Calculated properties

PBE gives hexagonal Ge$_4$Mn$_6$Sn$_2$Y (P$\bar{6}$m2, No. 187) an E$_{form}$ of -0.2 eV per atom. PBE+D3(BJ) predicts that TiSnS4 (Cm) has an average DOS within approximately ±0.4 eV of the Fermi level of 0.197 states/eV per atom. PBE+D3(BJ) predicts that Al2SeS (R3m) has an E$_{form}$ of -0.8 eV per atom. PBEsol predicts that hexagonal diamond silicon has a calculated E$_g$^dir of 0.966 eV. In experiments on Si (diamond, Fd-3m), the smallest direct gap is 3.4 eV (approximate). LDA predicts that neutral antisite Bi on the In sublattice (Bi$_{In}$) (14-fold site) in hexagonal BiIn$_2$ (P6$_3$/mmc, No. 194) (calculated in a cell of 36 atoms) has an avg. 1NN radial relaxation around the defect (+ outward, − inward) of 0.017 angstrom and a max. displacement of host atoms of 0.212 angstrom. PBEsol predicts that a (100) slab of orthorhombic AgBr$_2$Cl$_3$LiNa$_3$ (Imm2, No. 44) (d$_{slab}$ = 7.9 Å) has an electron affinity (EA) of 3.1 eV. r2SCAN predicts that a thin (010)-oriented layer of lanthanum nickel carbide (LaNiC$_2$) (thickness t ≈ 9 Å (ordered-cell indices)) has an electron work function of 3.3 eV. MACE-MPA-0 (machine-learned potential) gives orthorhombic As$_3$B$_2$Ga (Cmc2$_1$, No. 36) a mixing enthalpy with respect to P63mc BAs and P63mc GaAs of 174.2 meV atom⁻¹.